crystal  symmetry  system  theory  remark  result
Ni2Si  Pnma  Cr migration by the interstitial mechanism, axes b < a < c  optB86b-vdW on r2SCAN geometries  -  magnetic moment of Cr at the transition state 1.27 Bohr magnetons
reaction HI* → H* + I* on Al/Cu-terminated θ-CuAl2(101)  -  -  r2SCAN+rVV10//rev-vdW-DF2  not checked against measurements  energy of reaction with all species adsorbed separately -2.04 eV